Calculated properties

[r2SCAN+rVV10] PH3 adsorbed on Ru(0001), with a quarter layer of O in hcp hollows (2×2), coverage 0.99 per nm², intact (remark: at best metastable, as a reacted form is lower in r2SCAN+rVV10): shortest bond from adsorbate P to surface Ru = 2.31 angstrom, largest change in d(P–H) from the free to the adsorbed molecule = -0.007 angstrom
[rev-vdW-DF2] PH₃ adsorbed on CsCl-type RuSi(110) with Ru/Si termination (remark: some starts fell apart, so it may be short-lived): shortest P–Ru bond length between adsorbate and surface = 2.31 angstrom, intra-adsorbate P–H bond length = 1.42 angstrom